DFT results

Task: estimate the DFT (PBEsol) result for the (100) surface of Ni5Ga2Sb (I4/mmm) (5.6 Å film).
Answer: WF 4.69 eV

Q: What does DFT (PBEsol) give for neutral antisite Co on the Pt sublattice (next to 4 Co, 1 Cu and 7 Pt) in CoCu<sub>2</sub>Pt<sub>3</sub> (Pmm2) (supercell size: 36 atoms, reference: pure elements)?
A: The defect formation enthalpy ΔH<sub>f</sub> is 0.13 eV.